Within DFT-r2SCAN, the (001) surface of Co2NiGe3 [Cmmm] is found to have a γ_surf of 1.3 J/m^2.